{"compound": "rhombohedral scandium cadmium tin carbide Sc₂Cd₆SnC", "space_group": "R-3m", "method": "PBEsol", "density [g/cm³]": 7.26, "states at Fermi level [per eV per atom]": 0.49}
{"compound": "HfIr2", "space_group": "P63/mmc", "method": "PBE", "density [g/cm³]": 18.50, "energy above competing phases [meV/atom]": 153, "cohesive energy [eV/atom]": 7.70, "states at Fermi level [per eV per atom]": 1.38}
{"compound": "rhombohedral Cs-Ag-Bi compound CsAg₂Bi", "space_group": "R-3m", "method": "r2SCAN+rVV10", "density [g/cm³]": 6.69, "energy above competing phases [meV/atom]": 169, "cohesive energy [eV/atom]": 2.52, "states at Fermi level [per eV per atom]": 0.18}
{"compound": "ThAu2Ga2", "space_group": "I4/mmm", "method": "PBEsol", "density [g/cm³]": 12.70, "states at Fermi level [per eV per atom]": 0.47}
{"compound": "orthorhombic Pt-Cu-Be compound PtCuBe₄", "space_group": "F222", "method": "r2SCAN", "density [g/cm³]": 8.26, "cohesive energy [eV/atom]": 4.45, "states at Fermi level [per eV per atom]": 0.23}
{"compound": "Heusler MnRu₂Ge", "method": "r2SCAN", "density [g/cm³]": 10.29, "energy above competing phases [meV/atom]": -156, "cohesive energy [eV/atom]": 5.28, "states at Fermi level [per eV per atom]": 0.52}
{"compound": "triclinic As₈O₁₁", "space_group": "P1", "method": "r2SCAN", "density [g/cm³]": 3.89, "energy above competing phases [meV/atom]": 51, "cohesive energy [eV/atom]": 4.02}
{"compound": "GdSbBr6", "space_group": "R3", "method": "r2SCAN+rVV10", "density [g/cm³]": 4.59, "energy above competing phases [meV/atom]": 22, "cohesive energy [eV/atom]": 3.37}
{"compound": "trigonal AlSrSiH", "space_group": "P3m1", "method": "r2SCAN", "density [g/cm³]": 3.12, "cohesive energy [eV/atom]": 3.62}
{"compound": "ThVN3", "space_group": "Pmc21", "method": "r2SCAN", "density [g/cm³]": 9.02, "cohesive energy [eV/atom]": 6.47}
{"compound": "hexagonal Hf₂SbTe", "space_group": "P-6m2", "method": "rev-vdW-DF2", "density [g/cm³]": 10.67, "energy above competing phases [meV/atom]": 77, "states at Fermi level [per eV per atom]": 0.81}
{"compound": "rhombohedral Zn₃Si₂S₃", "space_group": "R3m", "method": "r2SCAN", "density [g/cm³]": 3.59, "energy above competing phases [meV/atom]": 282, "cohesive energy [eV/atom]": 3.28}
{"compound": "monoclinic BaGeP₂S₆", "space_group": "P2₁", "method": "r2SCAN", "density [g/cm³]": 3.07, "energy above competing phases [meV/atom]": 42, "cohesive energy [eV/atom]": 3.85}
{"compound": "tetragonal Ti₅ON₄", "space_group": "I4/m", "method": "PBEsol", "density [g/cm³]": 5.53, "states at Fermi level [per eV per atom]": 0.36}
{"compound": "monoclinic BiCsP₂Se₆", "space_group": "P2₁", "method": "r2SCAN+rVV10", "density [g/cm³]": 4.95, "energy above competing phases [meV/atom]": -23, "cohesive energy [eV/atom]": 3.17}
{"compound": "trigonal InPbSbSe₃", "space_group": "P3m1", "method": "r2SCAN+rVV10", "density [g/cm³]": 6.85, "energy above competing phases [meV/atom]": 125, "cohesive energy [eV/atom]": 3.20, "states at Fermi level [per eV per atom]": 0.01}